Q: What does r2SCAN give for alpha-YPS (No. 2)?
A: The dNN(Si–O) is 1.59 angstrom and the dNN(Y–O) is 2.19 angstrom.

Q: What does HSE06 + spin-orbit coupling give for holes in ZnPtTeO6 (P-31c)?
A: The maximum power factor divided by relaxation time at 300 K is 21 ×10¹⁰ W/(m K² s), the maximum power factor divided by relaxation time at 600 K is 25 ×10¹⁰ W/(m K² s) and the maximum power factor divided by relaxation time at 900 K is 23 ×10¹⁰ W/(m K² s).

Q: What does r²SCAN + spin-orbit coupling give for CaYCuSeS2 (Cmcm)?
A: The Seebeck coefficient S (undoped, DOS scattering, 900 K) is -656 μV/K.

Task: estimate the HSE06 + spin-orbit coupling result for holes in SrNb6O16 (Amm2).
Answer: 600 K Seebeck coefficient when doped to 1e+18 carriers per cubic centimeter 718 μV/K, 600 K Seebeck coefficient when doped to 1e+19 carriers per cubic centimeter 519 μV/K, 600 K Seebeck coefficient when doped to 1e+20 carriers per cubic centimeter 321 μV/K and 600 K Seebeck coefficient when doped to 1e+21 carriers per cubic centimeter 135 μV/K